Calculated properties

We ran HSE06 ΔSCF on r2SCAN+rVV10 geometries on a Si atom (bonded to 2 H and 2 Cl, and to 2 N of the surface) of intact adsorbed SiH2Cl2 on AlN(10-10) with one NH<sub>2</sub> adsorbed at each top-layer Al site and one H at each top-layer N site (at a coverage of 1.08/nm²) (remark: its lab check passed, but had no case like this; partly dissociated, with a bond stretched by over 18%) and found that its Si 2p3/2 binding energy (referenced to the vacuum level of the adsorbate-free surface, calibrated to one measured line) is 105.27 eV.
We ran PBEsol on Mg grain-boundary diffusion in fcc Rh along the Σ5 (310)[001] symmetric tilt boundary (remark: the same calculation in r2SCAN missed its lab check) and found that its E<sub>seg</sub> relative to the most stable bulk Rh site (negative = bound) is -0.58 eV.